compound & system & functional & remark & result \\
\hline
a-SiC:H (42 at.% H, Si40C44H60) & reaction Si-H + HBr → Si-Br + H2 of one molecule with one Si-H bond, at one 1.48 Å bond picked as typical, with the attacked Si bonded to 1 H and 3 C, and the leaving H to 1 Si, before the molecule comes & r2SCAN+rVV10 & the glass is a bond-switching model & Bader effective charge of the Si being attacked 2.75 e; atoms-in-molecules (AIM) net charge of the leaving hydrogen -0.66 e \\
a-Si:H with C_H = 10 at.% (simulation cell: H12Si108) & reaction Si-Si + HCl → Si-Cl + H-Si of one molecule with one Si-Si bond, at one 2.33 Å bond picked for a low transition state, with the attacked Si bonded to 4 Si, and the leaving Si to 4 Si at angles of 89°, 111° and 134° to the bond, before the molecule comes & r2SCAN+rVV10 & a learned potential made the glass & Bader effective charge of the Si being attacked 0.02 e; atoms-in-molecules (AIM) net charge of the leaving silicon 0.10 e \\